Computed values

At the RPBE ΔSCF on r2SCAN+rVV10 geometries level, a surface Ta atom (bonded to 3 N, and to O and Mo of the adsorbate; level with the adsorbate-free surface's top heavy atom; one of 2 alike) beside reacted MoO2Cl2 (split into ClMo (on Ta), 2 × O (on Ta) and Cl (on Ta)) on bare θ-TaN(0001), ending in Ta (adsorbate coverage of 1.12 per nm²) (remark: its lab check passed, but had no case like this; the surface is metastable, as it has a lower form; other products may be lower) shows a core-level Ta 4f7/2 binding-energy shift (relative to the substrate's own line) of -0.71 eV.